DFT results

At the RPBE level, Mo_Si at the (114)[1-10] symmetric tilt grain boundary in C11b MoSi₂ (antisite areal density 1/0.81 nm⁻²) (remark: not checked against measurements) shows a solute binding energy at the most stable site relative to a substitutional site in bulk MoSi₂, negative if bound of -3.07 eV.